tetragonal NpWO6 [I4/m, No. 87]; derived from Berry phases for the Born charges (r²SCAN+U); largest principal Born charge of W 11.96 e